Computed values

## monoclinic HfO₂ (P2₁/c, #14), complex formed by a tin dopant on a hafnium site and a tin dopant on a hafnium site, charge +1, spin 1/2, about C1 symmetry, nucleus: O with 3 Hf at 2.04 to 2.19 Å, 2.65 Å from the atom with the most spin
HSE results
p-projected spin magnetization within the atom's PAW sphere: 0.076 electrons